crystal  system  theory  remark  PE gain (t = 10.3 fs) [eV]  PE gain (t = 20.8 fs) [eV]  PE gain (t = 32.8 fs) [eV]  PE gain (t = 44.8 fs) [eV]  PE gain (t = 58.3 fs) [eV]  PE gain (t = 76.3 fs) [eV]
amorphous HfO2 with 6.7 OH per nm², then modified (OH replaced by F: 5.0 per nm²)  recoil ejection of HfF from the surface, kick along the outward normal to the group HfF as a whole with ligands that it shared with its neighbours, which has 5 Hf-O and 1 F-Hf bonds to the surface and whose Hf lies 4.36 Å below the highest atom, 1.19 nm² cell at 0 K, one trajectory after a recoil of 26.71 eV  r2SCAN molecular dynamics  may be off, as the trajectory didn't conserve energy well; a learned potential made the glass  1.56  3.54  5.66  8.22  10.12  12.69